Computed values

With r²SCAN with a full core hole, we obtain for the mean spectrum of 8 random O atoms in non-crystalline In–Ga–Zn oxide with [In]:[Ga]:[Zn] = 4:1:1 (melt-quench model no. 6, without defects, 1 eV smearing, energy calibration from the experimental ZnO peak position) (remark: not checked against measurements; a learned potential made the glass) a peak cross-section of the O K-edge absorption (the only peak) of 0.95 Mb.
With DD-RSH-CAM, we obtain for Se at the F position in CaF₂ (calcium fluoride) (Fm3̄m) (remark: this method missed its lab check on levels) a zero phonon line (hole capture at charge -1) of 7.86 eV, a relaxation energy (hole capture at charge -1) of 1.37 eV, a mean phonon energy (hole capture at charge -1) of 48 meV, a lower bound on the Huang Rhys factor (hole capture at charge -1) of 28.5, a classical barrier to nonradiative capture (hole capture at charge -1) of 7.67 eV and an emission peak if radiative (hole capture at charge -1) of 6.49 eV.
Calculations on a C atom (in a molecule with no bond to the surface; bonded to N and 3 C) of intact adsorbed Ta(NtBu)(NEt2)3 on β-Si₃N₄(0001) (6.0 NH₂/nm², 6.0 NH/nm²) (at a coverage of 0.67/nm²) with PBEsol ΔSCF on r²SCAN+rVV10 geometries (remark: its lab check passed, but had no case like this) yield a core-level C 1s binding energy (from the vacuum level of the adsorbate-free surface, calibrated to one measured line) of 290.16 eV.
With r²SCAN+rVV10, we obtain for an In atom (bonded to 2 C, and to O of the surface) of intact adsorbed InMe3 on bare a-Al₂O₃ surface (at a coverage of 0.90/nm²) (remark: one small patch, and a learned potential made the glass; partly dissociated, with a bond stretched by over 18%; at best metastable, as a reacted form is lower) a bond length In-C of 2.13 Å, a bond length In-O (to the surface) of 2.19 Å and a height above the adsorbate-free surface's top heavy atom of 1.6 Å.
Calculations on the addition channel of the gas-phase MoOCl₃ + HI reaction leading to Mo(OH)Cl₃I with PW6B95-D3(BJ)//ωB97X-D3(BJ) (remark: not checked against measurements) yield a reaction enthalpy at 298 K of -10.0 kJ/mol.
Calculations on Li on As's site in alpha-As2Te3 (C2/m) (on the 4i site with 3 Te neighbours at a mean 2.67 Å) with HSE06 (remark: spin-orbit coupling matters here, and is left out; this method missed its lab check) yield a transition level above valence band (0/-2) of 0.14 eV and a transition level below conduction band (0/-2) of 0.59 eV.
Calculations on the etch step (*Si)2(*SiBr)SiBr + F(g) → (*Si)2SiBrF + *SiBr• (F• breaking the Si-Si dimer bond) on silicon (100)-(2×1) with a single bromine on each dimer atom (1.18 nm² supercell) with r²SCAN+rVV10 (remark: this method missed its lab check on barriers; a barrierless path may exist; a lower path may exist; its electronic state is in doubt; other bonds change too; semilocal DFT tends to lower or remove radicals' barriers; the etchant has already bound at the start; the path was followed in a higher electronic state; the saddle may be that of another motion) yield an activation barrier (from the start of the path) of 0.55 eV and a transition-state energy (relative to the separated reactants) of -2.66 eV.
Calculations on the abstraction reaction AlH(CH₃)₂ + CF₃ → Al(CH₃)₂ + CHF₃ in the gas phase with transition-state theory with Eckart tunneling on CCSD(T)//ωB97X-D3(BJ) (remark: this method's rates of abstraction were about tenfold off measurements) yield a log10 of the rate constant in cm³ molecule⁻¹ s⁻¹ (100 °C, high-pressure limit) of -15.8, a log10 of the rate constant in cm³ molecule⁻¹ s⁻¹ (200 °C, high-pressure limit) of -15.4, a log10 of the rate constant in cm³ molecule⁻¹ s⁻¹ (300 °C, high-pressure limit) of -15.2 and a log10 of the rate constant in cm³ molecule⁻¹ s⁻¹ (400 °C, high-pressure limit) of -14.9.
Calculations on Cr on Al's site in wurtzite AlN (P63mc) (charge 0, spin 3/2, about Cs symmetry, nucleus: Al with 4 N at 1.88 to 1.90 Å, 3.03 Å from the atom with the most spin, mean of 2 alike) with PBEsol on HSE06 geometries yield a quadrupole coupling eQVzz/h of ²⁷Al of 1.99 MHz and a net spin on the atom (in its Voronoi cell) of 0.006 electrons.
Calculations on the aqueous cleavage of the Si-H bond of SiH-H on an edge of a ten-atom cage cut from silicon and capped with H, as on a (100) face (a cluster model of silicon) by OH⁻ with N(CH3)4⁺ (microsolvated by 3 additional H2O, c(preassociated etchant) = 1 mol/L, competing associative path, not the lowest path found) with r²SCAN-D4/SMD//B3LYP-D4 (remark: this method missed its lab check) yield a Gibbs energy barrier at 25 °C (largest rise from the reactants or any minimum reached first) of 51.6 kJ/mol.
With HSE06, we obtain for an interstitial O atom close to the interface between SiO₂ and 4H-SiC(11̄00) (bonded to 1 C + 1 Si at q = 0 and to 4 Si at q = -2, 4H-SiC, 5.5 Å from interface 2) (remark: one site in one model; this method missed its lab check) an isotropic Si-29 hyperfine coupling of the atom with the most spin (charge state -1) of -85.5 MHz.
With harmonic transition-state theory on r²SCAN+rVV10//rev-vdW-DF2, we obtain for the reaction N2O* → N2* + O* on Ru(0001) precovered with 1.9 (MeCp) per nm² (1.59 nm² cell) (remark: the same calculation in rev-vdW-DF2 missed its lab check on clean surfaces' barriers) a log10 of the forward rate constant in s⁻¹ (200 °C) of 11.1, a log10 of the forward rate constant in s⁻¹ (300 °C) of 11.4, a log10 of the forward rate constant in s⁻¹ (400 °C) of 11.7, a log10 of the backward rate constant in s⁻¹ (300 °C, per site at unit coverages) of -14.2 and a log10 of the reaction probability per collision from the gas (300 °C, if the layer doesn't block it) of 0.0.
With HSE06, we obtain for La at the Hf position paired with Y at the Hf position in polar orthorhombic hafnia (Pca2₁) (charge -1, spin 1/2, about C1 symmetry, nucleus: Y with 7 O at 2.14 to 2.40 Å, part of the defect, 2.23 Å from the atom with the most spin) (remark: this charge is never the stable one; the electron may be partly the host's own; the isotropic part lacks core polarization) an isotropic ⁸⁹Y hyperfine coupling a of 7.85 MHz and an axial ⁸⁹Y hyperfine coupling b (A∥ = a + 2b) of -0.52 MHz.
With HSE06 ΔSCF on r²SCAN geometries, we obtain for amorphous In-Ga-Zn oxide (In:Ga:Zn = 3:2:1) (defect-free, quenched sample 8) (remark: such values missed their lab check; a learned potential made the glass) a change in the mean binding-energy difference O 1s less In 3d (relative to crystalline In2O3) of 0.17 eV, a change in the mean binding-energy difference O 1s less Ga 2p (relative to crystalline β-Ga2O3) of -0.26 eV and a change in the mean binding-energy difference O 1s less Zn 2p (relative to crystalline ZnO) of -0.22 eV.
Calculations on Ca at the Ga position paired with Mg at the Ga position in wurtzite gallium(III) nitride (P6₃mc) (charge 0, spin 1, about C1 symmetry, nucleus: Mg with 4 N at 2.00 to 2.09 Å, part of the defect, 2.09 Å from the atom with the most spin) with r²SCAN on HSE06 geometries yield a quadrupole coupling eQVzz/h of ²⁵Mg of 10.7 MHz and a net spin on the atom (in its Voronoi cell) of 0.000 electrons.
Calculations on an O atom (in C5H7O2; bonded to C, and to 2 Zn of the surface) of reacted acetylacetone (enol) (split into C5H7O2 (on Zn) and H (on O)) on fluorinated w-ZnO(101̄0), 11.9 F nm⁻² (at a coverage of 0.75/nm²) with PBEsol ΔSCF on r²SCAN+rVV10 geometries (remark: its lab check passed, but had no case like this; the surface is metastable, as it has a lower form; other products may be lower) yield a core-level O 1s binding energy (from the vacuum level of the adsorbate-free surface, calibrated to one measured line) of 538.03 eV and a core-level O 1s binding-energy shift (relative to the substrate's own line) of 0.84 eV.
With HSE06 ΔSCF on r²SCAN geometries, we obtain for an O atom (neighbours In at 2.04 Å (which has 5 O), In at 2.07 Å (5 O), In at 2.15 Å (6 O); 2.74 Å from the defect) at an O vacancy holding one H (charge -1; as H on metal; the missing O was bonded to 3 In and 1 Zn; nearest metals In at 2.1 Å, In at 2.1 Å, Zn at 2.2 Å, In at 2.6 Å and Zn at 3.7 Å) in non-crystalline In–Ga–Zn oxide with [In]:[Ga]:[Zn] = 10:1:1 (remark: not checked against measurements; a learned potential made the glass; it may ionize in a larger cell; metals trap two of the electrons, and in HSE06 such forms are almost never as stable as charge +1; without the cell's charged background, about 0.2 eV higher per unit of positive charge) a core-level O 1s binding-energy shift (relative to its element's mean in the defect-free film) of -0.28 eV.
Calculations on Mg at the Ga position paired with N at the O position in beta-gallium(III) oxide (C2/m) (defect charge 0, 3-fold O site (O–Ga 1.84–1.94 Å) and 6-fold Ga site (Ga–O 1.94–2.07 Å)) with r2SCAN (remark: such values missed their lab check, which had only other elements) yield an initial-state Ga 2p binding-energy shift from the perfect crystal (mean over 2 atoms 2.6 Å from the defect's centre) of 0.12 eV, an initial-state Ga 2p binding-energy shift from the perfect crystal (mean over 2 atoms 3.0 Å from the defect's centre) of 0.52 eV and an initial-state Ga 2p binding-energy shift from the perfect crystal (mean over 2 atoms 3.2 Å from the defect's centre) of -0.26 eV.
Calculations on an O atom (neighbours Ga at 1.77 Å (which has 4 O), Ga at 1.79 Å (5 O)) in amorphous Ga-Zn oxide (Ga:Zn = 5:1) (defect-free, quenched sample 1, 1 eV broadening, energy scale calibrated to ZnO's measured peak) with r²SCAN with a full core hole (remark: such values missed their lab check; a learned potential made the glass) yield an onset of the O K-edge absorption (where the cross-section reaches 0.25 Mb) of 531.66 eV, a centroid of the O K-edge absorption (over 528 to 548 eV) of 538.58 eV, a peak energy of the O K-edge absorption (1st of 2 peaks) of 533.9 eV and a peak energy of the O K-edge absorption (2nd of 2 peaks) of 537.3 eV.
With HISS, we obtain for a vacancy of O next to interstitial H in HfZrO4 (Pc) (on the O site with 2 Hf + 1 Zr neighbours at a mean 2.11 Å, net spin 1 μB at charge +2 and 0 μB at charge +1, in a metastable form at charge +2) (remark: one charge is never the lowest (negative U); the pair isn't bound at some charges; the host itself traps this carrier about as well; this method missed its lab check) a transition level above valence band (+2/+1) of 0.81 eV and a transition level below conduction band (+2/+1) of 5.68 eV.
Calculations on the reactant complex of the gas-phase reaction Al(CH3CH(CH3)O)(CH3)2 + Si(NH2)(OSiH3)3 → Al(CH3CH(CH3)O)(CH3)(NH2) + Si(CH3)(OSiH3)3 (singlet; second reactant: a molecular model of an amino group on oxide; surface modeled: silicon oxynitride) with ωB97X-D3(BJ) yield a Al-C distance (bond that the reaction breaks) of 1.97 Å, a Al-C Mayer bond order (bond that the reaction breaks) of 1.16, a Si-N distance (bond that the reaction breaks) of 1.77 Å, a Si-N Mayer bond order (bond that the reaction breaks) of 1.04, a Al-N distance (bond that the reaction forms) of 2.04 Å and a Al-N Mayer bond order (bond that the reaction forms) of 0.56.
With r2SCAN, we obtain for an O atom (bonded to 3 In and 1 Ga; 2.41 Å from the defect) at an O vacancy (charge +2; the missing O was bonded to 2 In, 1 Ga and 1 Zn; nearest metals In at 2.1 Å, Ga at 2.2 Å, In at 2.3 Å, Zn at 2.6 Å and In at 3.2 Å) in non-crystalline In–Ga–Zn oxide with [In]:[Ga]:[Zn] = 2:3:1 (remark: not checked against measurements; a learned potential made the glass; without the cell's charged background, about 0.2 eV higher per unit of positive charge; with the core hole its sign may differ) an initial-state O 1s binding-energy shift (relative to its element's mean in the defect-free film) of 0.18 eV and an initial-state O 1s binding-energy shift (relative to the same atom without the defect) of 0.43 eV.
Calculations on TS3 of OH⁻ attack on the Si-Si bond of the silicon cluster model Si(SiH₃)₂(OH)-SiH₃ in aqueous solution (4 further explicit waters, etchant at 1 mol/L, associative path; at this point: H transfer) with ωB97M-V/SMD//B3LYP-D4 yield an intrinsic atomic orbital charge on the central Si of 1.04 e and an intrinsic atomic orbital charge on the leaving Si of -0.03 e.
With optB88-vdW//rev-vdW-DF2, we obtain for the bond scission step AlH(CH₃)₂* → Al(CH₃)₂* + H* on the Al/Sc-terminated (111) facet of Al₃Sc at an initial coverage of 8.6 Cl* per nm² (supercell area of 1.16 nm²) (remark: the same calculation in rev-vdW-DF2 missed its lab check on clean surfaces' barriers; the layer rearranges into a higher form than its reference, and a lower one may exist; the saddle has no imaginary mode on a rigid slab) a reverse activation barrier from the separately adsorbed products of 0.42 eV.